First-principles data

lithium manganese chloride (Li<sub>2</sub>MnCl<sub>4</sub>) (Imma); r2SCAN+U; net moment: 0.00 μB/atom
intermetallic CaPtInSn (Cmc2<sub>1</sub>); r2SCAN meta-GGA; wavelength (dip in reflectance): 520 nm; reflectance (dip in reflectance): 48 %
europium rhodium germanide (EuRhGe<sub>3</sub>) (I4mm), recoil-free γ-ray resonance absorption by europium-151; r2SCAN meta-GGA; isomer shift against EuF3 (Eu): -9.7 mm/s; quadrupole coupling (Eu): 2.80 mm/s; field gradient Vzz (Eu): 2.23 ×10²¹ V/m²; field gradient's asymmetry (Eu): 0.03
hafnium nickel antimonide (HfNiSb) (F-43m); r2SCAN meta-GGA; colour CIELAB (L*): 68; colour CIELAB (a*): -1; colour CIELAB (b*): -7; colour CIELAB (C*): 7
Y3Mg3CuAuGa (P-6); r2SCAN meta-GGA; reflectance (450 nm): 57 %; reflectance (550 nm): 66 %; reflectance (633 nm): 62 %; reflectance (650 nm): 61 %
intermetallic La<sub>6</sub>CoZnIn<sub>2</sub> (R-3); r2SCAN meta-GGA; states at the Fermi level: 0.60 per eV per atom
intermetallic Ba<sub>2</sub>Sr<sub>7</sub> (P-31m); r2SCAN meta-GGA; mean Bader basin volume (Ba): 56.7 Å³; mean Bader basin volume (Sr): 59.9 Å³
intermetallic VCrMn (P4mm); r2SCAN meta-GGA; reflectance (450 nm): 48 %; reflectance (550 nm): 49 %; reflectance (633 nm): 52 %; reflectance (650 nm): 54 %
intermetallic Ba<sub>2</sub>RhAgIn<sub>6</sub> (P-3m1); r2SCAN meta-GGA; reflectance (450 nm): 56 %; reflectance (550 nm): 47 %; reflectance (633 nm): 53 %; reflectance (650 nm): 52 %
barium gold tin phosphide (Ba<sub>2</sub>Au<sub>2</sub>SnP) (P-6m2), recoil-free γ-ray resonance absorption by tin-119; r2SCAN meta-GGA; isomer shift against CaSnO3 or SnO2 (Sn): 1.88 mm/s; quadrupole splitting (Sn): 0.81 mm/s; field gradient Vzz (Sn): -9.73 ×10²¹ V/m²; field gradient's asymmetry (Sn): 0.00
intermetallic La<sub>2</sub>PdAu<sub>2</sub> (C2/m); r2SCAN meta-GGA; electrons per atom (filled shells, La 5d): 2.1; band centre from the Fermi level (filled shells, La 5d): -2.48 eV; electrons per atom (filled shells, La 4f): 0.2; band centre from the Fermi level (filled shells, La 4f): -2.47 eV; electrons per atom (filled shells, Pd 4d): 9.3; band centre from the Fermi level (filled shells, Pd 4d): -3.15 eV
RuTa3S6 (P6322); r2SCAN meta-GGA (remark: metallic, and in good metals electrons carry most of the heat); bulk over shear modulus: 1.35; longitudinal sound speed: 5.44 km/s; transverse sound speed: 3.32 km/s; mean sound speed: 3.67 km/s; Debye temperature: 424 K; minimum lattice thermal conductivity: 1.0 W/(m K)